DFT results

## hexagonal La2O3 (P-3m1), Y on La's site next to a vacancy of La
HSE06 results
binding energy (positive if they attract) (Fermi level at mid-gap): 0.04 eV